First-principles data

BaNiVS$_3$ in Cmcm, No. 63, without spin polarization
functional: DFT-r2SCAN
bulk modulus: 80 GPa

Cs$_2$HgGePo$_4$ in I-42m, No. 121
functional: r²SCAN+rVV10
bulk modulus: 18 GPa

Re$_2$NiBe$_2$Si in Cmcm, No. 63, without spin polarization
functional: DFT-r2SCAN
bulk modulus: 286 GPa

CdSi4P4Cl2 in P-3m1
functional: r²SCAN+rVV10
bulk modulus: 37 GPa

MgHf$_3$Re$_2$ in P4/mmm, No. 123
functional: DFT-r2SCAN
bulk modulus: 115 GPa

Ba$_2$ZnPb in Fm-3m, No. 225
functional: r²SCAN+rVV10
bulk modulus: 28 GPa

Mo$_3$Si$_4$O$_8$S$_6$ in P-62m, No. 189
functional: r²SCAN+rVV10
bulk modulus: 65 GPa

SrAg$_4$Sb$_2$ in R-3m, No. 166
functional: DFT-r2SCAN
bulk modulus: 58 GPa

Er$_3$Cu$_4$Sn$_4$ in Immm, No. 71
functional: DFT-PBE
bulk modulus: 84 GPa

K2HgI4 in P21
functional: r²SCAN+rVV10
bulk modulus: 12 GPa

MnGaGe in P4/nmm
functional: DFT-r2SCAN
bulk modulus: 76 GPa

CeRh3 in Pm-3m
functional: DFT-PBE
bulk modulus: 171 GPa

KReO4 in I41/a
functional: DFT-PBE
bulk modulus: 18 GPa
experiment: bulk modulus = 18 GPa

Cs$_2$WO$_3$Te in Cmc2$_1$, No. 36
functional: r²SCAN+rVV10
bulk modulus: 15 GPa

CsV$_2$O$_5$ in P2$_1$/m, No. 11
functional: DFT-r2SCAN
bulk modulus: 39 GPa

BaAgZnSb$_2$ in P4/nmm, No. 129
functional: DFT-r2SCAN
bulk modulus: 43 GPa